Simulation summary

CF4 adsorbed on hydroxylated monoclinic HfO2(001), with 7.6 bridging OH per nm², coverage 0.95 per nm², intact
functional: r2SCAN+rVV10
shortest nonbonded distance from adsorbate F to surface Hf: 3.10 Å
largest change in C-F bond length on adsorption: 0.020 Å